First-principles data

PET-OMat-S (machine-learned potential) gives hexagonal Ti4GeC2Bi (P-6m2) a shear modulus (Hill average) of 72.89 GPa, a Young's modulus (Hill average) of 183.0 GPa, an elastic constant C11 of 233.7 GPa, an elastic constant C12 of 86.78 GPa, an elastic constant C13 of 70.83 GPa and an elastic constant C33 of 202.7 GPa. r2SCAN predicts that hexagonal IrCo2 (P-6m2) (remark: not the ground state; doubtful) has a shear modulus (Hill average) of 107.7 GPa, a Young's modulus (Hill average) of 284.1 GPa, an elastic constant C11 of 413.5 GPa, an elastic constant C12 of 223.8 GPa, an elastic constant C13 of 156.1 GPa and an elastic constant C33 of 452.2 GPa. SevenNet-0 (machine-learned potential) gives triclinic CaMg3Nb2N6 (P1) a shear modulus (Hill average) of 51.45 GPa, a Young's modulus (Hill average) of 136.4 GPa, a highest zone-centre vibration of the computed cell of 745.9 cm⁻¹, an energy of mixing from Ca2NbN3 and Mg2NbN3 in the C2/c structure of 29.27 meV/atom, a Poisson's ratio (Hill average) of 0.326 and a longitudinal speed of sound in a polycrystal of 7.109 km/s. MACE-MPA-0 (machine-learned potential) predicts that La2Ru2SnSi (P4mm) has a shear modulus (Hill average) of 31.09 GPa, a Young's modulus (Hill average) of 79.29 GPa, an elastic constant C11 of 134.7 GPa, an elastic constant C12 of 61.96 GPa, an elastic constant C13 of 30.74 GPa and an elastic constant C33 of 64.04 GPa. PBEsol gives trigonal Ba2Rh (P-3m1) a shear modulus (Hill average) of 6.02 GPa, a Young's modulus (Hill average) of 15.62 GPa, an elastic constant C11 of 31.40 GPa, an elastic constant C12 of 12.73 GPa, an elastic constant C13 of 7.66 GPa and an elastic constant C33 of 12.00 GPa. PET-MAD-S 1.6 (machine-learned potential) predicts that tetragonal ZrPd2Cu (I4/mmm) has a shear modulus (Hill average) of 56.91 GPa, a Young's modulus (Hill average) of 151.5 GPa, an elastic constant C11 of 192.4 GPa, an elastic constant C12 of 144.9 GPa, an elastic constant C13 of 110.5 GPa and an elastic constant C33 of 228.7 GPa. PET-MAD-S 1.6+D3(BJ) (machine-learned potential) gives monoclinic ZnCdSiF8 (Cm) a shear modulus (Hill average) of 26.15 GPa, a Young's modulus (Hill average) of 71.48 GPa, a highest zone-centre vibration of the computed cell of 776.0 cm⁻¹, a Poisson's ratio (Hill average) of 0.367, a longitudinal speed of sound in a polycrystal of 5.054 km/s and a transverse speed of sound in a polycrystal of 2.317 km/s. EAM (force field) gives rhombohedral PtPdNi2 (R-3m) a shear modulus (Hill average) of 55.98 GPa, a Young's modulus (Hill average) of 152.0 GPa, an elastic constant C11 of 270.4 GPa, an elastic constant C12 of 143.9 GPa, an elastic constant C13 of 122.4 GPa and an elastic constant C33 of 282.9 GPa. SevenNet-0 (machine-learned potential) predicts that tetragonal CaScSb (I4/mmm) has a shear modulus (Hill average) of 16.69 GPa, a Young's modulus (Hill average) of 44.59 GPa, an elastic constant C11 of 62.28 GPa, an elastic constant C12 of 34.97 GPa, an elastic constant C13 of 35.69 GPa and an elastic constant C33 of 70.33 GPa. SevenNet-0 (machine-learned potential) gives V2Ir3Al (P4/mmm) a shear modulus (Hill average) of 43.24 GPa, a Young's modulus (Hill average) of 122.2 GPa, an elastic constant C11 of 267.0 GPa, an elastic constant C12 of 212.8 GPa, an elastic constant C13 of 229.0 GPa and an elastic constant C33 of 251.6 GPa. EAM (force field) gives monoclinic PtNi2Cu3 (Cm) a shear modulus (Hill average) of 65.60 GPa, a Young's modulus (Hill average) of 174.0 GPa, a Poisson's ratio (Hill average) of 0.326, a longitudinal speed of sound in a polycrystal of 4.594 km/s, a transverse speed of sound in a polycrystal of 2.333 km/s and an elastic Debye temperature of 344.3 K. HSE06 gives rhombohedral Ga13CN (R3m) a shear modulus (Hill average) of 45.08 GPa, a Young's modulus (Hill average) of 112.7 GPa, a highest zone-centre vibration of the computed cell of 716.4 cm⁻¹, a Poisson's ratio (Hill average) of 0.250, a longitudinal speed of sound in a polycrystal of 5.047 km/s and a transverse speed of sound in a polycrystal of 2.913 km/s. SevenNet-0 (machine-learned potential) gives orthorhombic ordered Mg0.4Zn0.4Cd0.2O (Imm2) a shear modulus (Hill average) of 36.96 GPa, a Young's modulus (Hill average) of 100.1 GPa, a highest zone-centre vibration of the computed cell of 545.1 cm⁻¹, an energy of mixing from Mg2Zn3O5 and Mg2Cd3O5 in the Imm2 structure of 4.262 meV/atom, a Poisson's ratio (Hill average) of 0.354 and a longitudinal speed of sound in a polycrystal of 5.918 km/s. PET-OMat-S (machine-learned potential) predicts that cubic CrRuIrGa (F-43m) (remark: not the ground state) has a shear modulus (Hill average) of 110.2 GPa, a Young's modulus (Hill average) of 285.8 GPa, an elastic constant C11 of 339.7 GPa, an elastic constant C12 of 180.7 GPa, an elastic constant C44 of 137.2 GPa and a Poisson's ratio (Hill average) of 0.296. EAM (force field) gives tetragonal Co2Cu2Ag3Al (P4mm) (remark: doubtful: it relaxed to a cell whose proportions differ from the given one's by over 8%) a shear modulus (Hill average) of 41.40 GPa, a Young's modulus (Hill average) of 112.1 GPa, a highest zone-centre vibration of the computed cell of 275.8 cm⁻¹, an energy of mixing from Co2Cu5Al and Co2Ag5Al in the Pmm2 structure of 33.44 meV/atom, a Poisson's ratio (Hill average) of 0.354 and a longitudinal speed of sound in a polycrystal of 4.632 km/s. MACE-MPA-0 (machine-learned potential) predicts that cubic Sc6In2O (Fm-3m) has a shear modulus (Hill average) of 46.79 GPa, a Young's modulus (Hill average) of 115.5 GPa, an elastic constant C11 of 114.0 GPa, an elastic constant C12 of 51.82 GPa, an elastic constant C44 of 61.52 GPa and a Poisson's ratio (Hill average) of 0.235. PET-OMat-S (machine-learned potential) gives TiCrCo10 (P1) a shear modulus (Hill average) of 79.36 GPa, a Young's modulus (Hill average) of 205.3 GPa, a highest zone-centre vibration of the computed cell of 318.0 cm⁻¹, an energy of mixing from CrCo5 and TiCo5 in the Cm structure of -3.009 meV/atom, a Poisson's ratio (Hill average) of 0.294 and a longitudinal speed of sound in a polycrystal of 5.626 km/s. PET-OMat-S (machine-learned potential) predicts that monoclinic Cr5Mn (C2/m) has a shear modulus (Hill average) of 113.7 GPa, a Young's modulus (Hill average) of 280.6 GPa, a Poisson's ratio (Hill average) of 0.235, a longitudinal speed of sound in a polycrystal of 6.575 km/s, a transverse speed of sound in a polycrystal of 3.872 km/s and an elastic Debye temperature of 566.0 K. PET-MAD-S 1.6 (machine-learned potential) predicts that rhombohedral Ba2SrCu3As3 (R32) has a shear modulus (Hill average) of 35.24 GPa, a Young's modulus (Hill average) of 87.57 GPa, a highest zone-centre vibration of the computed cell of 203.6 cm⁻¹, an energy of mixing from SrCuAs and BaCuAs in the P-6m2 structure of 8.182 meV/atom, a Poisson's ratio (Hill average) of 0.243 and a longitudinal speed of sound in a polycrystal of 4.195 km/s. PET-OMat-S (machine-learned potential) predicts that monoclinic CuHgInTe3 (Cm) has a shear modulus (Hill average) of 15.79 GPa, a Young's modulus (Hill average) of 41.68 GPa, a Poisson's ratio (Hill average) of 0.320, a longitudinal speed of sound in a polycrystal of 3.053 km/s, a transverse speed of sound in a polycrystal of 1.572 km/s and an elastic Debye temperature of 163.4 K. PET-OMat-S (machine-learned potential) gives triclinic ordered In3Te1.5Se0.5S2 (P1) a shear modulus (Hill average) of 18.23 GPa, a Young's modulus (Hill average) of 46.70 GPa, a highest zone-centre vibration of the computed cell of 212.6 cm⁻¹, an energy of mixing from In3Se2S2 and In3Te2S2 in the C2/m structure of 2.952 meV/atom, a Poisson's ratio (Hill average) of 0.281 and a longitudinal speed of sound in a polycrystal of 3.258 km/s. PBEsol predicts that rhombohedral SrBi2TiO6 (R3) has a shear modulus (Hill average) of 23.05 GPa, a Young's modulus (Hill average) of 63.56 GPa, an elastic constant C11 of 162.7 GPa and an elastic constant C12 of 131.9 GPa. r2SCAN gives rhombohedral LiAlS2 (R3m) a shear modulus (Hill average) of 20.53 GPa, a Young's modulus (Hill average) of 55.72 GPa, an elastic constant C11 of 142.1 GPa, an elastic constant C12 of 49.54 GPa, an elastic constant C13 of 18.14 GPa and an elastic constant C33 of 132.1 GPa. PBEsol predicts that hexagonal BaAuO2 (P63/mmc) has a shear modulus (Hill average) of 10.83 GPa, a Young's modulus (Hill average) of 30.39 GPa, an elastic constant C11 of 64.61 GPa, an elastic constant C12 of 36.74 GPa, an elastic constant C13 of 45.69 GPa and an elastic constant C33 of 97.49 GPa.